Calculated properties

Ga2AlP3 in Cc, monoclinic / HSE06 / minimum nearest-neighbour distance: 2.366 Å
NbRuGe(11-20) in P-6m2, hexagonal, 8.5-Å-thick slab / r2SCAN+D3(BJ)+SOC / electronic DOS in a window of about ±0.2 eV centered on the Fermi energy: 0.783 states/eV per atom
Sn3S4Se2, neutral antisite S on the Se sublattice in a sheet, 36-atom host supercell / LDA (remark: doubtful) / valence band maximum below the vacuum level: 6.54 eV
LuYO4(010) in Cm, monoclinic, 5.4-Å-thick slab / TM (remark: doubtful: the run may have ended in a false, metastable or unconverged electronic or spin state) / EA: 2.50 eV
RuFeIr3, (001) thin film, ~10 Å thick, indexed on the ordered crystal's axes, outermost Ir replaced by Pd / PBEsol / mean nearest-neighbour (NN) spacing: 2.577 Å / vertical distance between the top and bottom atoms: 8.154 Å / shortest interatomic distance between a substituted site and the remainder of the film: 2.622 Å
Y3Pd2In3 in P31m, trigonal, neutral Y monovacancy, 24-atom supercell, referenced to the pure elements / PET-MAD-S 1.6 (machine-learned potential) / defect formation enthalpy ΔH_f: 3.26 eV
Rb2HgGeSe4(100) in I-4, tetragonal, 15.5-Å-thick slab / HSE06 / EA: 3.58 eV
SbTeCl in P3m1, trigonal / PBEsol+D3(BJ) / electron effective mass: 0.16 m₀